{"compound": "La2AgZn3", "space_group": "Cm, no. 8", "method": "r2SCAN", "average Zn-site bond length (10 nearest neighbors) [angstrom]": 3.065}